DFT results

Within r²SCAN, Sn substituting for Sb (4-fold site) in Ba3Mg2Cu2Sb4 (P-3m1) (1 in 16) (remark: doubtful: the moment doesn't fit the electron count, so bands are partly filled on this k-mesh) is found to have a calculated largest spacing between adjacent energy levels near the Fermi level of 0.290 eV and a calculated HOMO-LUMO gap of 0.000 eV. Within GGA-PBEsol, tetragonal Sc₃PtNi₂ (P4/mmm) is found to have an electronic DOS in a window of about ±0.4 eV centered on the Fermi energy of 0.658 states/eV per atom.